First-principles data

crystal	space group	case	theory	remark	result
HfSiO4	I41/amd	As on O's site	HSE06	a further charge may be stable; not checked against measurements	highest stable charge 5 e; lowest stable charge -1 e
bare Mo(110)	-	reaction [O]* + Ru(tmm)(CO)3 → [O]Ru(tmm)(CO)2* + CO (Ru(tmm)(CO)3 = tricarbonyl(trimethylenemethane)ruthenium) at a full inhibitor layer of acetic acid (bound by AcOH → C2H3O* + O* + ½ H2; 3.9 per nm²), 1.54 nm² cell	rev-vdW-DF2//r2SCAN+rVV10	not checked against measurements; the top may be a constrained point on the way into the layer	transition-state energy (relative to the separated reactants) 1.16 eV
amorphous InGaZnO4 (cooled at 270 K/ps)	-	O atom (bonded to 3 In and 1 Zn; 3.17 Å from the defect) at interstitial H (charge +1; as a hydroxyl; nearest metals Ga at 2.5 Å, Ga at 2.6 Å, Ga at 2.7 Å, In at 2.8 Å and Zn at 2.8 Å)	r²SCAN	such values missed their lab check; a learned potential made the glass	quadrupole coupling C_Q of ¹⁷O -3.58 MHz; field-gradient asymmetry η 0.19
hydroxylated α-cristobalite SiO2(101) (single silanols, 4.9 OH/nm²)	-	band of the O-H stretch of hydrogen-bonded OH bonded to Si (one mode per cell) at the reacting site after the step Mo(CO)6 → Mo(CO)5* + CO, cell area 1.6 nm²	rev-vdW-DF2	the product may have lower forms	mean length of the stretching bonds 0.978 Å
amorphous In-Ga-Zn oxide (In:Ga:Zn = 5:1:3)	-	In atom (bonded to 5 O at 2.10 to 2.17 Å), defect-free, quenched sample 2	HSE06 on r2SCAN geometries	such values missed their lab check, which had only other elements; a learned potential made the glass	quadrupole coupling C_Q of ¹¹⁵In 293 MHz
NiAs-type SnCu	-	-	r2SCAN + Boltzmann transport	this method missed its lab check	phonon-limited resistivity at 295 K (along a) 5.36 μΩ cm; phonon-limited resistivity at 295 K (along c) 7.13 μΩ cm; phonon-limited resistivity at 295 K (averaged over directions) 5.84 μΩ cm
Nb2CS MAX phase	P63/mmc, hexagonal	crystal structure from r2SCAN	r2SCAN with spin–orbit coupling + Boltzmann transport with a constant mean free path	the same calculation in r2SCAN missed its lab check; so anisotropic that a polycrystal's value can lie far from the mean	apparent carrier density from the size of the mean Hall coefficient at 295 K 12.7 ×10²² cm⁻³; Hall mobility at 295 K per nm of mean free path 0.414 cm²/(V s)
the gas-phase reaction C6H5NH2 + Si(OCH3)(OSiH3)3 → CH3OH + Si(OSiH3)3(NHC6H5)	-	second reactant: a molecular model of a methoxy group; surface modeled: silica	transition-state theory with Eckart tunneling on PBE0-D3(BJ)//ωB97X-D3(BJ)	not checked against measurements	log10 of the rate constant in cm³ molecule⁻¹ s⁻¹ (100 °C, high-pressure limit) -36.3; log10 of the rate constant in cm³ molecule⁻¹ s⁻¹ (200 °C, high-pressure limit) -32.5; log10 of the rate constant in cm³ molecule⁻¹ s⁻¹ (300 °C, high-pressure limit) -30.0; log10 of the rate constant in cm³ molecule⁻¹ s⁻¹ (400 °C, high-pressure limit) -28.1
gas-phase reaction [GaCl2(NEtMe)]2 → 2 GaCl2(NEtMe)	-	-	a collision-limit estimate on r2SCAN-D4//PBE0-D3(BJ)	not checked against measurements	log10 of an upper bound on the high-pressure rate constant in s⁻¹ (200 °C) -4.3; log10 of an upper bound on the high-pressure rate constant in s⁻¹ (300 °C) 0.1; log10 of an upper bound on the high-pressure rate constant in s⁻¹ (400 °C) 3.3
vapor-phase elimination of atomic O from NbO(OH)3 to give Nb(OH)3	-	-	PBE0-D3(BJ)//ωB97X-D3(BJ)	not checked against measurements; a ground state's spin is unsure	bond dissociation energy at 0 K 7.86 eV
Hf0.5Zr0.5O2 (polar orthorhombic Pca2₁) doped with Mg on 3.12% of the cation sublattice and charge-balanced by vacancies on 1.56% of O sites	-	(111) film, εxx = εyy = -1%, single SQS cell (Zr16Hf15MgO63), lowest unconstrained switching pathway found, 32 f.u. switched	HSE06 on r2SCAN+rVV10 geometries	-	calculated band gap (at the transition state) 5.59 eV
reaction MoO(NH2)(g) + e⁻ → Mo(NH2)(g) + O⁻(g)	-	-	ωB97M-V//ωB97X-D3(BJ)	not checked against measurements; a structure keeps a stray imaginary mode	thermochemical threshold energy at 0 K 4.95 eV